Computed values

According to r2SCAN+U+rVV10, SrFe₂I₈ in C2/m, No. 12 has an electron DOS mass m_de of 7.2 mₑ, a N_C (300 K) of 4.9e+20 per cm³, a gap to the next-higher conduction band in the same spin channel of 0.01 eV, a m_h of 3.2 mₑ, a hole DOS effective mass of 3.7 mₑ and a 300 K effective density of valence-band states N_V of 1.8e+20 per cm³.
At the r²SCAN level, double perovskite La₂MgPtO₆ shows an electron effective mass along b of 1.7 mₑ, an electron effective mass in a direction tilted 7 degrees from the perpendicular to the ab plane of 2.0 mₑ and an electron effective mass at 7° from the a axis of 2.2 mₑ.
According to r2SCAN+U, NaCrVO₅ in C2/c, No. 15 has a formation energy per atom of -2.25 eV/atom.
According to r2SCAN+rVV10, Ba5AuP in P21/m (remark: metallic, and in good metals electrons carry most of the heat) has a B/G of 2.20, a compressional wave velocity of 2.19 km s⁻¹, a transverse sound velocity of 1.17 km s⁻¹, a Debye sound velocity v_D of 1.30 km s⁻¹, a characteristic Debye temperature Θ of 106 K and a lower limit of lattice thermal conductivity of 0.19 W/(m K).